Computed values

1. TlAuTe [P213]: DFT-HSE06 computed E_g (direct) 1.36 eV
2. rhombohedral Ba4Lu2Ti2O11 [R32]: DFT-HSE06 computed E_g (direct) 5.74 eV, mass per unit volume 6.28 g/cc
3. Cd(NH3)I2 [Cm]: DFT-HSE06 computed E_g (direct) 3.20 eV
4. monoclinic Ba2CoRuO6 [C2/m]: DFT-r2SCAN computed E_g (direct) 0.65 eV
5. monoclinic LiBePO4 [Cc]: DFT-HSE06 computed E_g (direct) 8.03 eV, mass per unit volume 2.63 g/cc, decomposition energy (negative if stable) 12 meV atom⁻¹
6. rhombohedral BaHf(BO3)2 [R-3c]: DFT-HSE06 computed E_g (direct) 6.59 eV
7. rhombohedral RbIrO2 [R-3m]: DFT-HSE06 computed E_g (direct) 3.73 eV
8. hexagonal HfZrBr4 [P-6m2]: DFT-HSE06 computed E_g (direct) 1.73 eV